Relaxed structures from a DFT study of interstitial O near the interface of amorphous HfO2 on amorphous In2O3

They can include metastable forms and reference structures, such as a clean host or a free molecule. Learned potentials proposed many of the starting structures, and made any amorphous part.

A periodic cell (Hf40In52O159, charge +2), relaxed in r2SCAN:
251
Lattice="11 0 0 0 11 0 0 0 26.2338" pbc="T T T"
O 10.887 9.49 0.034
Hf 7.721 8.102 0.166
O 5.851 9.366 0.229
O 10.913 4.516 0.428
Hf 5.732 5.287 0.365
O 9.529 7.179 0.351
O 1.028 0.833 0.512
In 1.897 5.503 0.476
In 9.741 0.2 0.647
O 7.676 0.828 0.689
O 4.04 6.275 0.702
O 2.684 3.565 0.981
O 2.727 9.836 1.068
In 0.674 2.798 1.234
O 2.578 8.418 1.35
In 5.719 0.247 1.381
O 3.774 1.199 1.602
In 4.764 8.09 1.64
O 6.64 7.055 1.685
O 8.592 9.375 1.666
O 9.814 1.965 1.862
In 10.58 8.422 1.89
In 7.868 2.919 2.087
O 5.743 4.416 2.174
O 1.715 8.23 2.449
In 2.042 0.249 2.512
O 1.189 5.432 2.628
O 6.129 1.829 2.693
In 4.203 2.985 2.712
O 8.351 4.816 2.943
O 5.483 9.8 3.019
O 0.062 10.411 3.069
O 1.378 2.122 3.173
In 7.493 9.206 3.389
In 10.239 5.439 3.519
In 6.582 5.894 3.52
O 4.406 7.317 3.597
O 10.273 7.588 3.798
In 10.268 1.487 3.889
In 2.484 6.473 3.881
O 3.515 4.462 4.143
O 8.253 2.149 4.156
O 10.539 3.542 4.508
O 7.368 7.545 4.486
O 2.62 10.591 4.488
In 6.364 1.053 4.681
O 4.359 2.008 4.678
In 1.622 3.635 4.66
In 4.216 9.059 4.89
O 7.847 10.536 4.905
In 0.737 9.573 4.961
O 2.258 8.084 5.318
O 6.463 5.016 5.457
In 8.329 3.66 5.588
O 9.348 5.505 5.616
O 1.338 5.585 5.555
O 10.672 0.542 5.684
In 4.804 3.739 5.843
In 9.046 7.507 5.759
O 5.088 10.693 6.098
In 3.192 0.868 6.162
O 6.697 2.445 6.304
O 1.815 2.555 6.412
O 10.369 8.969 6.467
O 4.63 7.951 6.688
In 8.978 10.611 6.653
In 10.823 4.971 7.04
In 2.668 6.782 7.051
O 4.202 5.225 7.231
In 6.03 6.362 7.202
O 7.592 7.909 7.207
O 9.655 3.152 7.353
In 0.333 1.593 7.537
O 4.191 2.355 7.471
O 1.876 10.912 7.622
In 5.986 1.411 7.945
In 5.737 9.35 7.933
O 7.387 10.797 8.047
O 1.624 5.076 8.14
O 10.1 6.528 8.245
O 10.104 0.134 8.398
In 2.971 3.622 8.583
O 7.31 5.146 8.598
O 1.698 7.739 8.599
In 0.37 9.312 8.593
O 4.691 10.969 8.999
In 8.287 7.181 9.11
O 5.949 7.625 9.126
In 8.699 3.5 9.325
O 1.504 2.183 9.356
In 2.649 0.357 9.625
O 6.629 2.394 9.657
In 0.717 6.098 9.72
O 9.564 8.878 9.695
O 10.482 4.362 9.871
In 8.612 10.817 10.002
O 4.062 4.219 10.19
In 6.055 4.5 10.206
O 1.333 10.001 10.459
O 9.33 1.826 10.612
O 6.669 10.001 10.786
In 5.569 0.799 10.908
In 0.346 2.913 11.08
O 7.928 7.311 11.194
O 3.567 7.434 11.246
In 5.679 7.999 11.183
O 3.595 1.144 11.345
O 7.868 4.285 11.295
O 1.657 4.756 11.507
O 0.451 7.168 11.453
O 5.742 5.901 11.759
In 9.688 8.287 11.825
In 1.996 8.61 11.869
In 3.652 5.427 11.972
O 9.027 10.302 12.061
In 8.279 2.596 12.423
O 6.75 1.176 12.515
O 0.956 1.613 12.728
O 10.23 3.698 12.848
In 7.683 5.865 12.76
In 0.231 5.523 12.957
In 3.029 2.248 13.055
O 4.446 3.707 13.113
O 5.829 8.692 13.192
In 10.507 0.017 13.304
O 0.206 9.064 13.295
In 7.211 10.252 13.254
O 9.506 6.804 13.418
O 3.12 9.077 13.557
O 9.274 1.583 14.009
O 7.201 3.505 14.157
O 1.597 3.95 14.215
O 3.974 6.095 14.165
O 3.646 1.018 14.604
Hf 0.118 2.672 14.603
O 6.713 6.034 14.587
Hf 4.523 8.107 14.725
O 8.731 9.299 14.68
Hf 5.395 4.332 14.8
O 0.781 6.45 14.752
In 2.241 10.435 14.83
O 0.502 0.562 15.132
Hf 10.434 8.041 15.126
O 6.891 0.367 15.155
Hf 2.43 5.52 15.527
Hf 7.934 2.222 15.604
O 9.68 3.664 15.638
O 1.191 8.84 15.728
O 3.583 3.861 15.932
O 6.177 8.44 15.852
O 3.86 9.761 16.083
Hf 4.921 0.63 16.191
O 5.896 2.619 16.251
O 9.228 6.553 16.282
O 3.342 7.194 16.339
Hf 7.141 6.842 16.448
Hf 8.069 10.084 16.484
O 9.129 0.842 16.587
O 0.877 2.46 16.608
O 5.691 5.365 16.71
O 10.04 9.392 16.901
Hf 9.395 4.75 17.285
Hf 0.079 0.76 17.384
O 1.735 5.067 17.379
Hf 2.259 8.523 17.387
O 8.038 3.244 17.463
O 6.237 10.718 17.479
O 3.653 1.175 17.628
Hf 2.565 3.125 17.638
O 7.832 8.37 17.777
O 1.521 10.419 17.87
Hf 6.234 3.986 17.993
O 0.647 7.488 18.146
O 7.639 5.617 18.252
O 4.394 3.434 18.562
O 10.599 4.444 18.798
Hf 9.881 8.599 18.785
O 8.463 10.38 18.821
O 10.071 1.536 19.046
O 1.486 1.666 18.954
Hf 6.555 9.666 19.116
O 3.163 9.034 19.21
Hf 2.911 0.147 19.354
Hf 1.204 5.811 19.361
O 5.827 7.829 19.397
O 2.12 3.879 19.645
O 3.146 6.248 19.591
O 9.06 7.159 19.918
O 4.959 10.736 19.901
Hf 0.225 2.909 20.12
O 6.135 4.441 20.093
Hf 7.136 6.377 20.206
O 10.485 9.851 20.24
Hf 8.94 0.567 20.426
Hf 4.085 3.667 20.521
Hf 4.008 7.661 20.521
O 7.213 1.772 20.616
O 0.519 7.365 20.675
O 3.64 1.694 20.82
O 7.178 10.206 21.069
O 0.273 4.865 21.208
O 1.916 10.716 21.207
O 8.415 5.101 21.303
O 9.573 2.453 21.363
Hf 5.632 0.753 21.527
O 5.459 6.611 21.511
Hf 0.816 9.058 21.707
Hf 7.443 3.465 21.848
Hf 9.9 6.48 21.83
O 1.069 2.416 21.992
O 3.186 4.706 21.993
O 7.783 7.544 22.015
O 2.768 8.047 22.072
O 5.372 2.83 22.16
O 9.343 0.066 22.38
O 9.996 8.45 22.631
Hf 2.513 1.053 22.749
O 4.271 10.879 22.717
Hf 8.057 9.498 22.867
Hf 1.327 4.391 23.011
O 6.448 4.756 23.237
O 0.663 6.399 23.234
Hf 10.233 1.739 23.266
Hf 6.43 6.779 23.366
O 6.799 0.308 23.527
O 8.249 2.808 23.564
Hf 4.427 4.376 23.618
O 6.161 8.812 23.649
O 0.84 0.512 23.806
O 2.984 2.798 23.79
O 1.072 8.936 23.838
O 9.238 6.192 23.941
O 10.813 3.562 24.047
O 4.509 6.432 23.954
Hf 2.589 7.277 24.02
O 2.507 5.169 24.543
Hf 4.988 10.239 24.532
Hf 10.469 7.743 24.709
O 3.144 0.434 24.826
O 8.613 8.952 24.793
O 3.412 8.932 24.911
O 9.362 1.102 25.023
Hf 7.401 1.696 25.072
In 9.356 4.571 25.267
O 6.866 6.527 25.422
Hf 1.638 10.208 25.35
O 4.968 3.808 25.507
O 5.457 1.042 25.593
O 1.23 7.203 25.693
In 3.558 2.191 25.861
O 7.703 3.616 26.217

A periodic cell (Hf40In52O159, charge +1, net moment 1 μB), relaxed in r2SCAN:
251
Lattice="11 0 0 0 11 0 0 0 26.2338" pbc="T T T"
Hf 7.601 8.155 0.072
O 10.883 9.451 0.064
O 9.499 7.041 0.159
Hf 5.603 5.437 0.317
O 5.844 9.476 0.253
O 0.046 4.58 0.378
In 1.892 5.611 0.41
O 3.898 6.406 0.534
O 1.074 0.784 0.649
In 9.858 0.248 0.717
O 7.763 0.824 0.778
O 2.725 3.634 1.006
O 2.771 9.567 1.201
In 0.755 2.878 1.346
In 5.774 0.336 1.411
In 4.385 8.253 1.396
O 6.405 7.156 1.548
O 3.822 1.255 1.604
O 8.575 9.121 1.569
In 10.58 8.127 1.771
O 9.859 2.189 1.867
In 7.891 2.985 2.049
O 5.609 4.591 2.118
O 1.424 7.018 2.08
In 2.202 0.18 2.466
O 6.124 2.022 2.639
In 4.208 3.08 2.694
O 1.019 4.945 2.91
O 8.239 4.874 2.928
O 10.203 10.669 2.912
O 0.425 9.863 3.106
O 5.688 10.177 3.244
O 1.368 2.013 3.273
In 7.632 9.298 3.345
In 6.482 6.032 3.426
O 4.271 7.507 3.405
In 10.1 5.363 3.641
O 9.955 7.458 3.692
In 10.23 1.592 3.929
In 2.431 6.484 3.878
O 8.22 2.184 4.149
O 3.504 4.538 4.17
O 7.142 7.684 4.477
O 2.748 10.605 4.487
In 6.354 1.02 4.586
O 4.364 2.055 4.646
In 1.609 3.646 4.683
O 10.489 3.537 4.762
In 4.348 9.086 4.843
O 7.894 10.539 4.971
O 2.309 8.097 5.325
In 0.956 9.725 5.329
O 6.424 5.068 5.396
In 8.257 3.667 5.636
O 1.322 5.629 5.601
In 8.941 7.571 5.629
O 10.719 0.532 5.679
O 9.235 5.543 5.718
In 4.813 3.759 5.832
In 3.251 0.914 6.135
O 5.134 10.738 6.167
O 6.658 2.445 6.271
O 1.841 2.568 6.441
O 10.363 8.915 6.486
O 4.667 7.951 6.643
In 9.008 10.591 6.679
In 2.67 6.76 7.04
In 10.781 4.989 7.054
In 6.042 6.361 7.162
O 7.609 7.905 7.203
O 4.207 5.224 7.25
O 9.625 3.131 7.398
In 0.33 1.595 7.525
O 4.212 2.356 7.476
O 1.868 10.83 7.468
In 5.995 1.367 7.897
In 5.758 9.334 7.909
O 1.603 5.03 8.146
O 7.413 10.782 8.09
O 10.143 0.101 8.409
O 10.129 6.504 8.361
In 2.961 3.59 8.569
O 7.302 5.128 8.578
O 1.72 7.702 8.607
In 0.312 9.2 8.625
O 4.683 10.935 8.991
In 8.277 7.151 9.106
O 5.953 7.616 9.115
O 1.513 2.107 9.337
In 8.697 3.474 9.342
In 2.647 0.284 9.562
O 6.616 2.369 9.626
O 9.522 8.865 9.718
In 0.751 6.03 9.76
O 10.496 4.297 9.901
In 8.605 10.808 10.012
O 4.045 4.176 10.194
In 6.037 4.478 10.172
O 1.336 9.953 10.421
O 9.317 1.794 10.629
O 6.649 9.989 10.818
In 5.556 0.794 10.877
In 0.344 2.845 11.09
O 7.912 7.286 11.197
In 5.671 7.982 11.174
O 3.572 1.092 11.315
O 7.847 4.262 11.282
O 3.558 7.414 11.252
O 1.656 4.731 11.516
O 0.444 7.149 11.46
O 5.73 5.875 11.738
In 9.67 8.262 11.836
In 1.987 8.593 11.875
In 3.65 5.404 11.973
O 9.012 10.283 12.07
In 8.265 2.583 12.426
O 6.718 1.181 12.503
O 0.956 1.585 12.749
O 10.221 3.674 12.848
In 7.665 5.841 12.755
In 3.04 2.203 13.019
In 0.22 5.499 12.965
O 4.429 3.686 13.119
O 5.825 8.666 13.19
In 7.177 10.251 13.233
O 0.206 9.044 13.29
O 9.492 6.781 13.421
In 10.445 10.969 13.382
O 3.12 9.073 13.555
O 9.259 1.58 14.017
O 7.196 3.507 14.156
O 1.57 3.966 14.226
O 3.972 6.085 14.163
O 3.65 1.01 14.599
Hf 0.119 2.663 14.603
O 6.699 6.035 14.582
O 0.78 6.457 14.748
Hf 4.523 8.099 14.725
O 8.758 9.326 14.667
Hf 5.381 4.328 14.803
In 2.241 10.436 14.827
O 6.887 0.362 15.147
O 0.499 0.555 15.146
Hf 10.439 8.031 15.136
Hf 2.424 5.518 15.528
Hf 7.93 2.223 15.609
O 9.678 3.658 15.637
O 1.194 8.843 15.722
O 6.186 8.445 15.84
O 3.578 3.862 15.928
O 3.862 9.759 16.083
Hf 4.921 0.628 16.196
O 5.893 2.617 16.248
O 9.227 6.55 16.271
O 3.342 7.194 16.336
Hf 7.144 6.843 16.444
Hf 8.073 10.084 16.483
O 9.127 0.844 16.589
O 0.878 2.46 16.606
O 5.69 5.368 16.707
O 10.044 9.39 16.897
Hf 9.399 4.749 17.285
Hf 0.08 0.769 17.401
O 1.73 5.067 17.375
Hf 2.265 8.532 17.386
O 8.038 3.245 17.463
O 6.247 10.73 17.484
O 3.656 1.178 17.627
Hf 2.561 3.129 17.645
O 7.837 8.377 17.766
O 1.522 10.426 17.868
Hf 6.234 3.991 17.994
O 0.656 7.493 18.132
O 7.648 5.62 18.236
O 4.39 3.453 18.549
O 10.601 4.452 18.798
Hf 9.907 8.621 18.796
O 8.479 10.382 18.826
O 10.074 1.554 19.047
O 1.488 1.675 18.954
Hf 6.57 9.675 19.123
O 3.151 9.036 19.211
Hf 2.916 0.157 19.369
Hf 1.208 5.825 19.365
O 5.835 7.833 19.364
O 2.119 3.89 19.642
O 3.156 6.246 19.578
O 9.085 7.162 19.888
O 4.953 10.706 19.91
Hf 0.232 2.922 20.136
O 6.14 4.454 20.074
Hf 7.156 6.391 20.186
O 10.511 9.88 20.238
Hf 8.939 0.593 20.436
Hf 4.085 3.667 20.518
Hf 4.034 7.658 20.494
O 7.198 1.777 20.59
O 0.546 7.393 20.664
O 3.673 1.697 20.769
O 7.173 10.23 21.067
O 0.28 4.899 21.2
O 1.93 10.752 21.218
O 9.572 2.486 21.346
O 8.411 5.133 21.299
Hf 5.607 0.767 21.523
O 5.49 6.624 21.5
Hf 0.859 9.086 21.712
Hf 7.456 3.462 21.824
Hf 9.907 6.515 21.819
O 1.081 2.455 22.01
O 3.186 4.694 22
O 7.789 7.616 21.957
O 2.818 8.057 22.05
O 5.368 2.837 22.141
O 9.336 0.109 22.381
O 10.034 8.51 22.614
O 4.261 10.911 22.748
Hf 2.45 1.032 22.847
Hf 8.059 9.542 22.88
Hf 1.299 4.426 23.022
O 6.472 4.728 23.212
O 0.655 6.449 23.243
Hf 10.225 1.781 23.308
Hf 6.522 6.744 23.337
O 6.79 0.266 23.54
O 8.19 2.696 23.499
Hf 4.454 4.356 23.608
O 3.002 2.78 23.834
O 9.188 6.283 23.835
O 6.241 8.758 23.787
O 1.183 9.036 23.813
O 0.808 0.599 23.858
O 10.721 3.67 24.01
O 4.586 6.398 23.958
Hf 2.665 7.302 23.986
O 2.504 5.208 24.513
Hf 5.054 10.298 24.537
Hf 10.491 7.858 24.643
O 8.672 9.027 24.785
O 3.139 0.363 24.922
O 3.562 8.867 24.941
O 9.401 1.132 25.077
Hf 7.471 1.748 25.132
In 9.387 4.83 25.375
O 6.935 6.453 25.386
O 4.963 3.842 25.511
O 5.513 1.104 25.602
O 1.329 7.413 25.629
Hf 1.803 9.986 25.61
In 3.572 2.195 25.875
O 7.811 3.61 26.168

A periodic cell (Hf40In52O159, charge +1, net moment 1 μB), relaxed in r2SCAN:
251
Lattice="11 0 0 0 11 0 0 0 26.2338" pbc="T T T"
Hf 7.843 7.914 0.239
Hf 5.654 5.406 0.34
O 9.665 7.052 0.274
O 10.91 4.501 0.449
O 0.998 0.8 0.533
In 1.799 5.544 0.456
O 3.9 6.309 0.505
In 9.707 0.143 0.656
O 7.649 0.863 0.791
O 2.649 3.608 0.962
O 5.61 9.376 1.039
O 2.473 9.634 1.174
In 0.685 2.776 1.261
In 3.837 8.144 1.375
In 5.663 0.437 1.517
O 3.718 1.275 1.62
O 6.676 6.896 1.563
O 8.645 9.3 1.653
O 9.848 1.901 1.894
In 10.753 8.365 1.887
In 7.909 2.863 2.075
O 5.521 4.568 2.139
O 1.592 7.199 2.065
In 2.06 0.199 2.491
O 6.076 2.069 2.73
In 4.125 3.077 2.736
O 1.071 5.094 2.84
O 8.236 4.704 3.077
O 0.173 10.211 3.089
O 1.349 2.079 3.219
In 7.408 9.27 3.301
O 4.235 7.554 3.381
O 5.582 10.304 3.445
In 6.486 5.922 3.453
In 10.116 5.4 3.586
O 10.105 7.498 3.718
In 10.267 1.462 3.926
In 2.429 6.482 3.922
O 8.247 2.043 4.155
O 3.466 4.542 4.2
O 7.184 7.608 4.414
O 2.648 10.619 4.516
O 10.463 3.51 4.604
In 6.338 0.998 4.664
O 4.299 2.051 4.691
In 1.564 3.657 4.686
In 4.249 9.13 4.862
O 7.933 10.453 4.932
In 0.783 9.638 5.079
O 2.25 8.105 5.32
O 6.404 5.052 5.423
In 8.279 3.657 5.522
O 1.281 5.62 5.6
In 8.94 7.584 5.607
O 10.71 0.52 5.699
O 9.254 5.548 5.664
In 4.788 3.751 5.858
In 3.177 0.913 6.179
O 5.08 10.766 6.247
O 6.667 2.451 6.268
O 1.793 2.588 6.441
O 10.355 8.921 6.473
O 4.63 7.97 6.63
In 8.981 10.579 6.682
In 10.754 5.022 7.064
In 2.645 6.79 7.056
O 4.186 5.252 7.25
In 6.024 6.381 7.165
O 7.588 7.911 7.17
O 9.627 3.166 7.365
O 4.18 2.383 7.501
In 0.309 1.624 7.556
O 1.86 10.92 7.621
In 5.969 1.395 7.915
In 5.703 9.372 7.918
O 7.387 10.796 8.088
O 1.589 5.079 8.15
O 10.107 6.535 8.344
O 10.104 0.14 8.402
In 2.948 3.642 8.592
O 7.29 5.171 8.591
O 1.707 7.75 8.617
In 0.355 9.3 8.606
In 8.271 7.205 9.088
O 5.943 7.664 9.11
O 4.679 10.979 9.052
In 8.684 3.509 9.324
O 1.493 2.186 9.37
In 2.638 0.365 9.633
O 6.617 2.407 9.628
O 9.543 8.902 9.698
In 0.722 6.087 9.75
O 10.468 4.351 9.903
In 8.596 10.835 10.01
O 4.047 4.226 10.201
In 6.04 4.512 10.185
O 1.319 10.011 10.467
O 9.313 1.831 10.621
O 6.655 10.023 10.848
In 5.555 0.837 10.907
In 0.335 2.903 11.093
O 7.916 7.331 11.184
O 3.562 7.451 11.248
In 5.671 8.023 11.176
O 7.846 4.294 11.293
O 3.577 1.166 11.362
O 1.654 4.768 11.518
O 0.45 7.183 11.464
O 5.734 5.921 11.738
In 9.68 8.298 11.82
In 1.993 8.625 11.875
In 3.652 5.443 11.975
O 9.028 10.314 12.065
In 8.275 2.614 12.428
O 6.735 1.21 12.518
O 0.947 1.615 12.74
In 7.668 5.887 12.744
O 10.226 3.706 12.861
In 0.22 5.533 12.958
In 3.024 2.272 13.068
O 4.454 3.723 13.116
O 5.832 8.687 13.2
In 7.194 10.269 13.229
In 10.495 0.018 13.323
O 0.205 9.07 13.297
O 9.498 6.813 13.411
O 3.126 9.096 13.557
O 9.272 1.595 14.013
O 7.207 3.518 14.168
O 1.605 3.947 14.214
O 3.971 6.109 14.161
O 3.65 1.035 14.612
Hf 0.12 2.678 14.608
O 6.708 6.049 14.578
Hf 4.528 8.117 14.725
O 8.738 9.311 14.671
Hf 5.402 4.342 14.802
O 0.781 6.45 14.753
In 2.247 10.451 14.834
O 6.896 0.374 15.147
O 0.504 0.57 15.138
Hf 10.441 8.052 15.125
Hf 2.436 5.528 15.525
Hf 7.94 2.231 15.609
O 9.688 3.673 15.645
O 1.206 8.844 15.719
O 3.591 3.872 15.927
O 6.18 8.448 15.855
O 3.868 9.772 16.085
Hf 4.932 0.638 16.194
O 5.904 2.625 16.254
O 9.236 6.558 16.274
O 3.35 7.198 16.342
Hf 7.151 6.851 16.444
Hf 8.083 10.092 16.474
O 9.14 0.852 16.585
O 0.886 2.47 16.608
O 5.702 5.375 16.706
O 10.054 9.395 16.884
Hf 9.405 4.761 17.292
Hf 0.088 0.776 17.394
O 1.747 5.074 17.377
Hf 2.27 8.535 17.384
O 8.05 3.25 17.467
O 6.257 10.734 17.478
O 3.667 1.186 17.63
Hf 2.574 3.133 17.642
O 7.85 8.382 17.761
O 1.53 10.432 17.863
Hf 6.246 3.996 17.993
O 0.665 7.496 18.136
O 7.652 5.626 18.243
O 4.401 3.462 18.55
O 10.614 4.453 18.799
Hf 9.904 8.614 18.78
O 8.494 10.386 18.81
O 1.494 1.676 18.951
O 10.079 1.552 19.052
Hf 6.583 9.67 19.11
O 3.163 9.041 19.21
Hf 2.928 0.157 19.358
Hf 1.23 5.819 19.359
O 5.854 7.831 19.374
O 2.132 3.886 19.643
O 3.17 6.253 19.592
O 9.09 7.163 19.89
O 4.973 10.714 19.897
Hf 0.236 2.918 20.131
O 6.155 4.438 20.084
Hf 7.161 6.374 20.209
O 10.508 9.858 20.241
Hf 8.954 0.566 20.434
Hf 4.102 3.668 20.517
Hf 4.048 7.671 20.51
O 7.223 1.775 20.601
O 0.562 7.369 20.664
O 3.672 1.701 20.773
O 7.21 10.217 21.045
O 0.294 4.873 21.208
O 1.92 10.739 21.202
O 8.457 5.087 21.26
O 9.586 2.451 21.38
Hf 5.637 0.762 21.515
O 5.489 6.618 21.492
Hf 0.867 9.059 21.707
Hf 7.471 3.463 21.837
Hf 9.929 6.485 21.808
O 1.088 2.433 21.994
O 3.207 4.695 21.999
O 7.839 7.529 21.992
O 2.834 8.065 22.075
O 5.385 2.824 22.155
O 9.334 0.073 22.39
O 10.051 8.471 22.612
O 4.239 10.907 22.685
Hf 2.462 1.042 22.79
Hf 8.066 9.494 22.865
Hf 1.341 4.398 23.017
O 6.466 4.774 23.155
O 0.724 6.433 23.217
Hf 10.217 1.738 23.305
Hf 6.473 6.802 23.363
O 6.112 8.839 23.449
O 6.769 0.33 23.512
O 8.223 2.79 23.575
Hf 4.472 4.358 23.609
O 0.809 0.552 23.84
O 3.005 2.787 23.802
O 1.178 8.992 23.825
O 9.312 6.173 23.869
O 4.567 6.407 23.975
Hf 2.654 7.28 24.018
O 10.814 3.572 24.055
O 2.515 5.177 24.528
Hf 4.995 10.276 24.458
Hf 10.516 7.771 24.647
O 8.588 8.802 24.731
O 3.129 0.399 24.841
O 9.303 1.046 25.04
Hf 7.388 1.706 25.109
O 3.524 8.883 25.051
In 9.357 4.628 25.276
O 6.968 6.412 25.344
O 5.024 3.787 25.491
Hf 1.696 10.124 25.503
O 5.453 0.993 25.641
O 1.318 7.31 25.64
In 3.559 2.207 25.853
O 6.197 9.215 25.942
O 7.787 3.564 26.228
O 10.82 9.456 26.216

A periodic cell (Hf40In52O159, charge +2), relaxed in r2SCAN:
251
Lattice="11 0 0 0 11 0 0 0 26.2338" pbc="T T T"
O 9.512 7.043 0.13
O 10.925 9.441 0.083
Hf 5.549 5.505 0.312
In 1.911 5.588 0.336
O 5.813 9.546 0.269
O 0.046 4.586 0.442
O 1.088 0.751 0.637
O 3.855 6.478 0.588
In 9.813 0.191 0.705
O 7.747 0.857 0.779
O 2.687 3.651 1.009
In 0.736 2.789 1.231
O 2.776 9.557 1.225
In 5.777 0.383 1.421
O 6.382 7.245 1.532
In 4.422 8.316 1.478
O 8.536 9.195 1.453
O 3.827 1.282 1.592
In 10.501 8.161 1.744
O 9.853 2.147 1.829
In 7.911 3.01 2.039
O 5.56 4.657 2.11
O 1.315 6.841 2.171
In 2.217 0.185 2.477
O 6.131 2.075 2.647
In 4.191 3.123 2.666
O 0.959 5.524 2.846
O 8.178 4.938 2.863
O 10.233 10.645 2.908
O 0.462 9.846 3.127
O 1.39 2.068 3.226
O 5.71 10.172 3.208
In 7.67 9.28 3.291
In 6.443 6.101 3.412
O 4.319 7.562 3.494
In 9.986 5.463 3.634
O 9.784 7.558 3.639
In 10.252 1.617 3.884
In 2.542 6.569 4.049
O 8.262 2.259 4.148
O 3.443 4.605 4.12
O 10.566 3.648 4.527
O 7.089 7.746 4.521
O 2.786 10.614 4.478
In 6.377 1.062 4.554
O 4.308 2.163 4.602
In 1.636 3.661 4.708
In 4.478 9.166 4.946
O 7.939 10.575 4.887
O 6.429 5.121 5.376
In 1.014 9.783 5.392
O 2.375 8.146 5.452
O 10.727 0.581 5.65
O 1.34 5.642 5.634
In 8.242 3.715 5.653
O 9.26 5.575 5.731
In 8.896 7.612 5.663
In 4.824 3.805 5.815
In 3.264 0.972 6.094
O 5.184 10.922 6.066
O 6.647 2.497 6.232
O 1.816 2.604 6.465
O 10.37 8.924 6.463
In 9.021 10.625 6.617
O 4.752 8.101 6.789
In 10.815 5.013 7.092
In 2.716 6.809 7.149
O 4.225 5.289 7.201
In 6.052 6.393 7.154
O 9.661 3.131 7.317
O 7.638 7.883 7.302
O 4.221 2.412 7.436
O 1.875 10.847 7.38
In 0.331 1.568 7.527
In 5.968 1.321 7.794
O 7.447 10.802 8.023
O 1.652 5.054 8.175
In 5.89 9.26 8.255
O 10.16 0.038 8.387
O 10.2 6.558 8.385
O 7.36 5.028 8.531
In 2.938 3.542 8.576
In 0.218 9.075 8.632
O 1.756 7.719 8.706
O 4.616 10.933 8.884
In 8.3 7.015 9.16
O 5.955 7.339 9.183
O 1.508 2.061 9.338
In 8.685 3.381 9.292
In 2.595 0.2 9.512
O 6.603 2.293 9.565
O 10.497 4.241 9.795
In 0.784 5.986 9.814
O 9.47 8.806 9.759
In 8.608 10.757 9.976
In 6.043 4.443 10.126
O 4.05 4.128 10.184
O 6.566 9.812 10.414
O 1.273 9.915 10.42
O 9.322 1.726 10.606
In 5.554 0.672 10.764
In 0.323 2.842 11.077
O 7.849 4.171 11.233
O 7.913 7.175 11.241
In 5.689 7.834 11.226
O 3.581 0.947 11.27
O 3.556 7.343 11.294
O 1.631 4.692 11.506
O 0.429 7.117 11.494
O 5.738 5.746 11.793
In 9.638 8.212 11.875
In 1.98 8.561 11.861
In 3.64 5.325 11.978
O 8.922 10.222 12.073
O 6.716 1.004 12.395
In 8.215 2.485 12.381
O 0.964 1.583 12.728
O 10.19 3.652 12.814
In 7.708 5.689 12.783
In 3.082 2.067 12.944
In 0.216 5.472 13.009
O 4.361 3.627 13.141
O 5.797 8.689 13.155
O 0.166 9.04 13.294
In 10.445 10.972 13.308
In 7.19 10.201 13.377
O 9.486 6.737 13.458
O 3.083 9.057 13.555
O 9.235 1.548 13.987
O 7.159 3.456 14.081
O 3.986 6.056 14.182
O 1.491 4.017 14.26
O 3.65 0.977 14.598
Hf 0.102 2.649 14.593
O 6.743 5.975 14.597
Hf 4.485 8.09 14.728
O 8.726 9.29 14.727
Hf 5.352 4.315 14.799
O 0.794 6.497 14.753
In 2.217 10.425 14.836
O 0.475 0.546 15.114
O 6.881 0.376 15.169
Hf 10.439 8.028 15.155
Hf 2.409 5.515 15.54
Hf 7.923 2.242 15.597
O 9.649 3.656 15.613
O 1.179 8.851 15.746
O 6.154 8.42 15.814
O 3.557 3.851 15.93
O 3.849 9.754 16.089
Hf 4.907 0.62 16.209
O 5.887 2.631 16.231
O 9.243 6.557 16.297
O 3.325 7.201 16.331
Hf 7.141 6.842 16.433
Hf 8.083 10.111 16.531
O 9.119 0.875 16.587
O 0.864 2.445 16.597
O 5.671 5.376 16.704
O 10.06 9.45 16.937
Hf 9.396 4.745 17.283
Hf 0.071 0.752 17.401
O 1.716 5.064 17.383
Hf 2.264 8.537 17.402
O 8.022 3.255 17.453
O 6.233 10.716 17.492
O 3.656 1.182 17.635
Hf 2.548 3.121 17.647
O 7.833 8.382 17.765
O 1.542 10.433 17.869
Hf 6.219 4.003 17.991
O 0.65 7.496 18.141
O 7.642 5.626 18.234
O 4.379 3.457 18.551
O 10.591 4.449 18.804
Hf 9.911 8.619 18.806
O 8.464 10.391 18.834
O 10.074 1.546 19.048
O 1.484 1.672 18.955
Hf 6.562 9.674 19.142
O 3.146 9.029 19.235
Hf 2.914 0.157 19.38
Hf 1.204 5.821 19.369
O 5.829 7.83 19.379
O 3.159 6.231 19.582
O 2.111 3.887 19.651
O 9.082 7.162 19.904
O 4.952 10.712 19.915
Hf 0.229 2.919 20.136
O 6.134 4.464 20.076
Hf 7.154 6.397 20.187
O 10.515 9.878 20.237
Hf 8.936 0.599 20.441
Hf 4.079 3.669 20.52
Hf 4.036 7.64 20.503
O 7.196 1.777 20.587
O 0.557 7.391 20.671
O 3.668 1.7 20.785
O 7.175 10.234 21.081
O 0.274 4.904 21.207
O 1.929 10.758 21.226
O 9.568 2.497 21.344
O 8.39 5.157 21.331
Hf 5.611 0.764 21.532
O 5.501 6.629 21.54
Hf 0.868 9.086 21.713
Hf 7.459 3.458 21.819
Hf 9.91 6.521 21.825
O 1.077 2.464 22.022
O 3.196 4.706 22.01
O 7.767 7.667 21.964
O 5.373 2.841 22.144
O 2.829 8.047 22.062
O 9.356 0.115 22.382
O 10.05 8.511 22.606
O 4.267 10.89 22.751
Hf 2.457 1.033 22.852
Hf 8.095 9.552 22.899
Hf 1.293 4.431 23.019
O 6.493 4.702 23.247
Hf 10.232 1.794 23.317
O 0.636 6.443 23.269
Hf 6.59 6.702 23.355
O 6.783 0.229 23.529
O 8.194 2.669 23.481
Hf 4.467 4.357 23.611
O 3.013 2.784 23.84
O 9.137 6.315 23.823
O 1.202 9.038 23.82
O 0.818 0.611 23.866
O 10.724 3.69 24.041
O 4.638 6.395 24.022
Hf 2.7 7.317 23.994
O 6.398 8.699 24.05
O 2.523 5.218 24.499
Hf 10.517 7.872 24.645
Hf 5.075 10.324 24.553
O 8.793 9.112 24.797
O 3.161 0.366 24.933
O 3.592 8.879 24.924
O 9.409 1.14 25.086
Hf 7.486 1.784 25.144
In 9.382 4.898 25.415
O 6.982 6.418 25.426
O 4.943 3.877 25.539
O 5.523 1.141 25.579
O 1.363 7.423 25.645
Hf 1.834 9.978 25.624
In 3.588 2.208 25.87
O 7.849 3.607 26.161
Hf 7.512 8.245 26.159
